First-principles data

compound, symmetry, system, theory, remark, result
cubic silicon (Si), Ia-3, "substitutional Bi (Bi_Si), 1 in every 64 substituted", WC, -, calculated E_LUMO − E_HOMO 0.000 eV
tetragonal SrAg6As2, P4/mmm, "neutral vacancy on the As sublattice (V_As), pure-element reservoirs, 36-atom supercell", optB88-vdW, doubtful: it includes the strain energy of another functional's geometry, formation enthalpy 0.44 eV
triclinic CsGeBrI2, P1, "neutral vacancy on the Cs sublattice (V_Cs), pure-element reservoirs, 30-atom supercell", DFT (LDA), doubtful: it includes the strain energy of another functional's geometry, formation enthalpy 3.78 eV
ZrS, P4/nmm, "(100) surface, 12.5 Å film", HSE03, doubtful: it includes the strain energy of another functional's geometry, surface energy γ 1.21 J/m²
trigonal Ir5Co9, P3m1, "Au dopant on an Ir site (Au_Ir) (site 3 of 5), doped with 20% gold", DFT-HSE06, doubtful: the cell isn't fully relaxed, electronic density of states near the Fermi level (within about 0.4 eV) 0.383 states/eV per atom; spin polarization near the Fermi level -25.06 %; total spin moment ms of the cell 21.26 μB; maximum local spin moment 2.376 μB
tetragonal AgCuAl2Se4, I-42m, -, HISS+SOC, -, calculated electronic band gap 2.15 eV
monoclinic Ge3Si, C2, "neutral vacancy on the Ge sublattice (V_Ge) (site 3 of 5), 24-site supercell, μ_Ge at the Ge-rich limit", DFT-r2SCAN, -, formation enthalpy 2.42 eV
germanium phosphide (GeP), -, "neutral P-on-Ge antisite (P_Ge) in a sheet, supercell of 48 atoms", DFT-HSE06, -, calculated max. energy gap near EF 1.863 eV; calculated E_LUMO − E_HOMO 0.000 eV
BaBiS2F, P4/nmm, "(100) surface, 8.4 Å film", DFT-PBEsol, -, CBM depth below vacuum 4.13 eV
tetragonal Nb2Co2In (100) surface, P4/mbm, 3.5 Å thick, DFT-HSE06, -, net magnetic moment μ 0.64 μB per atom
tetragonal ytterbium oxybromide (YbOBr), P4/nmm, "two-dimensional structure, 1L", HSE06+D3(BJ), 4f levels left out, calculated direct band gap 5.920 eV
In2Se, C2/m, "Tl substituting for In (next to 4 In and 2 Se), 1 in 16", DFT-r2SCAN, doubtful: it includes the strain energy of another functional's geometry, substitution energy E_sub -0.05 eV
rhombohedral Mn2Co4AlGe, R-3m, "Cd dopant on a Mn site (Cd_Mn), 1 in every 8 substituted", DFT-r2SCAN, -, a 4.050 angstrom; lattice parameter c 19.84 angstrom; average distance from the impurity site to the 8 nearest atoms 2.512 angstrom; volume change per atom 2.947 %
tetragonal Fe2Co5RuGa8, I4/mmm, -, MACE-MPA-0 (machine-learned potential), -, polycrystalline transverse sound velocity 2.807 km/s; θD from elastic constants 404.2 K
orthorhombic HCdOF (010) surface, Pmn2_1, 11.0 Å thick, DFT-PBEsol, -, valence band maximum below the vacuum level 6.87 eV
monoclinic HfTaS2Se2, C2/m, "two-dimensional structure, 2-layer-thick film", rVV10, -, electronic density of states near the Fermi level (within about 0.2 eV) 0.418 states/eV per atom
rhombohedral LuTlPo2 (11-20) surface, R-3m, 8.8 Å thick, WC, -, valence band maximum below the vacuum level 4.45 eV
Cs4K4Te3Se, I4mm, -, DFT-r2SCAN, -, θD from elastic constants 117.2 K
UIn3, Pm-3m, "Ga substituting for In, 1 in 24", DFT-PBEsol, -, substitution energy E_sub -0.09 eV
cubic RuRhZnSn, F-43m, "Ag dopant on a Zn site (Ag_Zn), 1 in every 8 substituted", PET-OMat-S (machine-learned potential), -, substitution energy E_sub 1.26 eV
tetragonal FePd2Cu, P4/mmm, "neutral O interstitial defect (O_i), pure-element reservoirs, 32-atom supercell", DFT-PBEsol, -, formation enthalpy 0.53 eV
hexagonal Y3PtGa3Sn2, P-62m, -, MACE-MPA-0 (machine-learned potential), -, bulk modulus K 69 GPa
monoclinic Hf2TiS4Se2, Cm, -, HSE06+D3, -, a 18.61 angstrom; unit-cell parameter b 3.589 angstrom; lattice parameter c 6.094 angstrom; D_calc 5.640 g/cc; average nearest-neighbor distance ⟨dNN⟩ 2.494 angstrom; conventional unit cell angle β 90.21 deg
tetragonal HfMoGa6, P4/mmm, "Ta dopant on a Hf site (Ta_Hf), 1 in every 4 substituted", DFT-PBEsol, -, electronic density of states near the Fermi level (within about 0.4 eV) 0.419 states/eV per atom
chromium phosphide (CrP), -, "thin film exposing the (100) face, roughly 9 Å in thickness, outermost Cr sites occupied by Mo", DFT-PBEsol, -, average nearest-neighbor distance ⟨dNN⟩ 2.300 angstrom; vertical height h between the lowest and highest atoms 8.016 angstrom; first-neighbor distance from a substitutional site to the film's host atoms 2.256 angstrom
tetragonal Mg2OS, I-42d, -, DFT-r2SCAN, -, mean atomic volume 16.3 Å³ per atom
tetragonal Sr2IrCoSi2, P-4m2, "Pt dopant on an Ir site (Pt_Ir), 1 in every 4 substituted", DFT-r2SCAN, -, a 3.980 angstrom; lattice parameter c 9.056 angstrom; average distance from the impurity site to the 4 nearest atoms 2.368 angstrom; volume change per atom 0.073 %
KCuSiC, P4mm, -, PET-OMAD-S (machine-learned potential), -, mean atomic volume 26.8 Å³ per atom
TaWO4, Pmn21, "(100) surface, 5.5 Å film", DFT-r2SCAN, -, average nearest-neighbor distance ⟨dNN⟩ 1.886 angstrom; geometric slab thickness excluding atomic radii 4.829 angstrom; shortest interatomic distance 1.826 angstrom
monoclinic HfZr2Se3Te3, Cm, "two-dimensional structure, 2-layer-thick film", r2SCAN+SOC, -, work function Φ 4.98 eV
trigonal Pt2In3, P-3m1, "Zn dopant on an In site (Zn_In) (11-fold site), 1 in every 18 substituted", DFT-r2SCAN, -, electronic density of states near the Fermi level (within about 0.4 eV) 0.231 states/eV per atom
tetragonal silver indium telluride (AgInTe2), I-42d, "Sb dopant on a Te site (Sb_Te), 1 in every 16 substituted", DFT-r2SCAN, "doubtful: the moment doesn't fit the electron count, so bands are partly filled on this k-mesh", total spin moment ms of the cell 0.750 μB; maximum local spin moment 0.184 μB